Task: estimate the HSE result for Bi on Al's site in GaAlSb2 [P-4m2] (an ordered alloy).
Answer: shortest Bi–Sb separation, defect charge +2 2.88 Å and Bi off-site displacement, q = +2 0.02 Å